First-principles data

transition-state theory on r²SCAN+rVV10 predicts that the reaction Al-O-H* + SiCl4 → Al-O-SiCl3* + HCl (next cycle's ligand exchange; following O-H* + AlMe3 → O-AlMe2* + CH4 and then O-AlMe2* + H2O → O-AlMe(OH)* + CH4 and then O-AlMe(OH)* + H2O → O-Al(OH)2* + CH4; the grafted Al is bonded to one O and one OH of the surface) on α-cristobalite SiO2(101) with 4.9 single silanols per nm² (1.63 nm² cell) (remark: this method missed its lab check on barriers; a barrierless path may exist; the starting surface has a lower form) has a log10 reaction rate (s⁻¹ per free site, from the gas, 1 Torr, 100 °C) of 2.5, a log10 reaction rate (s⁻¹ per free site, from the gas, 1 Torr, 200 °C) of 2.1, a log10 reaction rate (s⁻¹ per free site, from the gas, 1 Torr, 300 °C) of 2.0, a log10 reaction rate (s⁻¹ per free site, from the gas, 1 Torr, 400 °C) of 1.8, a base-10 logarithm of the forward reaction rate constant (s⁻¹) from the adsorbed complex at 100 °C of 7.3 and a base-10 logarithm of the forward reaction rate constant (s⁻¹) from the adsorbed complex at 200 °C of 8.2.